First-principles data

formula  space group  system  theory  result
trigonal Ir₃Si₂  P3̄m1  -  DFT-HSE06  electronic density of states near the Fermi level (within about 0.2 eV) 0.169 states/eV per atom
(110) tetragonal FeAuZn surface  P4/nmm  8.3 Å thick layer  DFT-HSE06  electronic density of states near the Fermi level (within about 0.2 eV) 0.273 states/eV per atom; spin polarization ratio near the Fermi energy 8.43 %; maximum atom-resolved spin moment 3.228 μB